Simulation summary

HSE06 hybrid DFT run on SiO2 on Si(110), Si dangling bond (backed by three Si, a centre of the Pb family) near the interface, 0.9 Å into the Si from interface 2 (remark: one site in one model; this method failed its lab check) finished: transition level above valence band of Si (+1/0) = 0.16 eV, transition level above valence band of Si (0/-1) = 1.13 eV